DFT results

In2Al5AsSb6 (space group Imm2), neutral antisite In on the Al sublattice (site 2 of 5), 28-atom supercell, elemental reference states; hybrid DFT (HSE06); formation energy: 0.2 eV
PbCdOCl2 (space group P21/c), neutral Cl vacancy (2-fold site), 40-atom cell, from the pure elements; r2SCAN+rVV10 (remark: doubtful: it includes the strain energy of another functional's geometry); formation energy: 3.9 eV
La5Pd2Ga intermetallic (space group Fmmm), neutral Ga self-interstitial, 32-atom supercell, elemental reference states; rev-vdW-DF2 (remark: doubtful: it includes the strain energy of another functional's geometry); formation energy: 0.0 eV
ZrZnGa2 intermetallic (space group P4/mmm), neutral Zr vacancy, 32-atom supercell, elemental reference states; hybrid DFT (HSE06) (remark: doubtful: it includes the strain energy of another functional's geometry); formation energy: 2.6 eV
GaAl5P4As2 (space group P3m1), neutral antisite Ga on the P sublattice (site 1 of 4), 36-atom supercell, elemental reference states; r2SCAN+D4 (remark: doubtful: it includes the strain energy of another functional's geometry); formation energy: 3.8 eV
La2Pd2In intermetallic (space group P4/mbm), neutral antisite Pd on the In sublattice, 30-atom supercell, elemental reference states; DFT (PBEsol); formation energy: 0.5 eV
LiAg3I4 (lithium silver iodide) (space group I-42m), neutral Ag vacancy (site 1 of 2), 32-atom supercell, elemental reference states; hybrid DFT (HSE06) (remark: doubtful: it includes the strain energy of another functional's geometry); formation energy: 1.7 eV
WMo2VSe8 (tungsten molybdenum vanadium selenide) (space group Pmm2), neutral Mo self-interstitial, 24-atom supercell, elemental reference states; r2SCAN+rVV10 (remark: doubtful: the cells may differ in a second way, such as a distortion that only some of them made, so their differences needn't come from the stated change); formation energy: 1.5 eV